Calculated properties

Formula, Symmetry, System, experimental value, Theory, Magnetization M [μB/atom]
Fe2O3, R-3c, -1% biaxial strain in the (0001) plane, "unstrained Fe2O3 (α (hematite), R-3c): saturation moment per atom = 0.002 μB (in a saturating field, along perpendicular to [111], weak ferromagnetic moment of canted antiferromagnet)", PBEsol, 0.40
BFeNi3Y, "P6/mmm, hexagonal", -, -, PBE, 0.00
Eu3Ga, "Fm-3m, cubic", -, -, PBEsol, 5.49
HfV, "P-6m2, hexagonal", P = 10 GPa, -, PBEsol, 0.46
CrCl3, -, sheet, -, r²SCAN, 0.00
B3Fe2Ni, "Cmcm, orthorhombic", "(001) biaxial strain, ε = -1.5%", -, PBE, 0.20
GaLa2O6Ti, "P4/mmm, tetragonal", P = 5 GPa, -, HSE06, 0.09
CoF9Ni2Rb3, "P6_3/mmc, hexagonal", -, -, r²SCAN, 0.00